Calculated properties

r²SCAN+D4 gives Ga2Se5 (C2/m) a D$_{calc}$ of 5.05 g/cm3 and an E$_{hull}$ (compound itself excluded from the hull) of 36 meV per atom. r²SCAN+rVV10 gives PdSbAs (Pmn21) a D$_{calc}$ of 7.97 g/cm3, an E$_{hull}$ (compound itself excluded from the hull) of 31 meV per atom, a cohesive energy of 3.76 eV atom⁻¹ and a density of states at the Fermi level of 0.39 per eV per atom. r²SCAN+rVV10 gives the silver cadmium iodide Ag$_3$CdI$_3$ (C2/m) a D$_{calc}$ of 5.49 g/cm3, an E$_{hull}$ (compound itself excluded from the hull) of 309 meV per atom and a cohesive energy of 2.24 eV atom⁻¹. r²SCAN gives GaGeO$_3$ (P-31m) a D$_{calc}$ of 5.02 g/cm3, an E$_{hull}$ (compound itself excluded from the hull) of 59 meV per atom and a cohesive energy of 4.85 eV atom⁻¹. r²SCAN+U predicts that rock-salt manganous oxide (Fm-3m) has a D$_{calc}$ of 5.38 g/cm3 and an E$_{hull}$ (compound itself excluded from the hull) of -60 meV per atom. Experimentally, MnO (Fm-3m) has a density of 5.37 g/cm³ (manganosite, cubic). r²SCAN+rVV10 predicts that rubidium hydrogen selenate (P2$_1$2$_1$2$_1$) has a D$_{calc}$ of 3.54 g/cm3, an E$_{hull}$ (compound itself excluded from the hull) of -16 meV per atom and a cohesive energy of 3.70 eV atom⁻¹. When RbHSeO4 (III, triclinic, P1) is measured, the density is 3.38 g/cm³ (298 K, X-ray). r²SCAN gives Dy$_2$PdGa$_3$ intermetallic (Cm) a D$_{calc}$ of 8.98 g/cm3, an E$_{hull}$ (compound itself excluded from the hull) of 18 meV per atom and a density of states at the Fermi level of 0.41 per eV per atom. GGA-PBEsol gives glaserite-type K$_3$ScV$_2$O$_8$ a D$_{calc}$ of 3.08 g/cm3. r²SCAN predicts that PbAs2O6 (P-31m) has a D$_{calc}$ of 6.55 g/cm3, an E$_{hull}$ (compound itself excluded from the hull) of -74 meV per atom and a cohesive energy of 4.21 eV atom⁻¹. When it is measured, the density is 6.42 g/cm³ (288 K). r²SCAN predicts that Ba$_3$MgSn$_3$ intermetallic (Cmcm) has a D$_{calc}$ of 5.02 g/cm3, an E$_{hull}$ (compound itself excluded from the hull) of 113 meV per atom, a cohesive energy of 3.16 eV atom⁻¹ and a density of states at the Fermi level of 0.46 per eV per atom. r²SCAN predicts that ZrCuSiAs-type LaMnAsO (P4/nmm) has a D$_{calc}$ of 6.15 g/cm3, an E$_{hull}$ (compound itself excluded from the hull) of -174 meV per atom and a cohesive energy of 5.42 eV atom⁻¹. r²SCAN predicts that Rb$_2$Au$_3$In intermetallic (Pmma) has a D$_{calc}$ of 8.38 g/cm3, an E$_{hull}$ (compound itself excluded from the hull) of -42 meV per atom, a cohesive energy of 2.75 eV atom⁻¹ and a density of states at the Fermi level of 0.10 per eV per atom. r²SCAN gives TbMnSi (Pnma) a D$_{calc}$ of 6.96 g/cm3, an E$_{hull}$ (compound itself excluded from the hull) of -2 meV per atom and a density of states at the Fermi level of 0.70 per eV per atom. r²SCAN gives ScSn2 (Cmcm) a D$_{calc}$ of 6.62 g/cm3, an E$_{hull}$ (compound itself excluded from the hull) of -9 meV per atom, a cohesive energy of 3.99 eV atom⁻¹ and a density of states at the Fermi level of 0.42 per eV per atom. r²SCAN+rVV10 gives Dy$_2$TeSe$_2$ (Pnma) a D$_{calc}$ of 7.73 g/cm3 and an E$_{hull}$ (compound itself excluded from the hull) of 39 meV per atom. r²SCAN predicts that CaGdAl4 (F-43m) has a D$_{calc}$ of 4.08 g/cm3, an E$_{hull}$ (compound itself excluded from the hull) of 17 meV per atom, a cohesive energy of 3.87 eV atom⁻¹ and a density of states at the Fermi level of 0.44 per eV per atom. r²SCAN+D4 predicts that SiSeS (P2$_1$/c) has a D$_{calc}$ of 3.09 g/cm3 and an E$_{hull}$ (compound itself excluded from the hull) of 2 meV per atom. Experiment gives SiSeS (phase not stated) a density of 2.67 g/cm³ (orthorhombic, shock-synthesised, X-ray density). r²SCAN predicts that Nb2AsO6F (Imma) has a D$_{calc}$ of 4.51 g/cm3, an E$_{hull}$ (compound itself excluded from the hull) of 327 meV per atom and a cohesive energy of 5.58 eV atom⁻¹. rev-vdW-DF2 gives C2F4 (P21/c) a D$_{calc}$ of 2.14 g/cm3 and an E$_{hull}$ (compound itself excluded from the hull) of 391 meV per atom. r²SCAN+rVV10 predicts that Cu$_2$AlBSe$_4$ (I-4) has a D$_{calc}$ of 5.26 g/cm3, an E$_{hull}$ (compound itself excluded from the hull) of 31 meV per atom and a cohesive energy of 4.09 eV atom⁻¹. r²SCAN+rVV10 gives Ga$_5$P$_3$Se$_3$ (Cc) a D$_{calc}$ of 4.64 g/cm3, an E$_{hull}$ (compound itself excluded from the hull) of 3 meV per atom and a cohesive energy of 3.68 eV atom⁻¹. r²SCAN+rVV10 gives ZrGe (Pnma) a D$_{calc}$ of 7.30 g/cm3, an E$_{hull}$ (compound itself excluded from the hull) of -29 meV per atom, a cohesive energy of 5.93 eV atom⁻¹ and a density of states at the Fermi level of 0.17 per eV per atom. r²SCAN predicts that KHf4S8 (R-3m) has a D$_{calc}$ of 4.67 g/cm3, an E$_{hull}$ (compound itself excluded from the hull) of -21 meV per atom, a cohesive energy of 5.67 eV atom⁻¹ and a density of states at the Fermi level of 0.33 per eV per atom. r²SCAN+rVV10 predicts that LaPd2GeSb (P4/nmm) has a D$_{calc}$ of 8.64 g/cm3, an E$_{hull}$ (compound itself excluded from the hull) of 89 meV per atom, a cohesive energy of 4.87 eV atom⁻¹ and a density of states at the Fermi level of 0.52 per eV per atom. r²SCAN+rVV10 gives the cesium neodymium mercury telluride CsNdHgTe$_3$ (Cmcm) a D$_{calc}$ of 6.28 g/cm3 and an E$_{hull}$ (compound itself excluded from the hull) of -32 meV per atom. r²SCAN predicts that Li3Ba2TaN4 (C2/c) has a D$_{calc}$ of 5.73 g/cm3, an E$_{hull}$ (compound itself excluded from the hull) of -9 meV per atom and a cohesive energy of 4.62 eV atom⁻¹. GGA-PBEsol gives half-Heusler NiZnSb a D$_{calc}$ of 8.14 g/cm3, an E$_{hull}$ (compound itself excluded from the hull) of -2 meV per atom and a density of states at the Fermi level of 0.37 per eV per atom. r²SCAN+rVV10 predicts that Ba3MgTl (Cmcm) has a D$_{calc}$ of 4.87 g/cm3, an E$_{hull}$ (compound itself excluded from the hull) of 23 meV per atom, a cohesive energy of 2.43 eV atom⁻¹ and a density of states at the Fermi level of 0.65 per eV per atom. r²SCAN gives rhodium monoboride (P-6m2) a D$_{calc}$ of 9.09 g/cm3, a cohesive energy of 6.07 eV atom⁻¹ and a density of states at the Fermi level of 0.352 per eV per atom. vdW-DF3-opt2 predicts that Zn$_2$SiTe$_4$ (I-4) has a D$_{calc}$ of 5.44 g/cm3 and an E$_{hull}$ (compound itself excluded from the hull) of 9 meV per atom. r²SCAN predicts that marcasite-type osmium ditelluride has a D$_{calc}$ of 10.61 g/cm3, an E$_{hull}$ (compound itself excluded from the hull) of -146 meV per atom and a cohesive energy of 4.37 eV atom⁻¹. r²SCAN+U gives the lithium chromium fluoride Li$_2$CrF$_6$ (P4$_2$/mnm) a D$_{calc}$ of 3.26 g/cm3 and an E$_{hull}$ (compound itself excluded from the hull) of -51 meV per atom.